Q: What does DFT-PBE give for GeSi2O6 (#5) ((010) biaxial strain, ε = +1%)?
A: The conduction-band effective mass is 0.55 mₑ.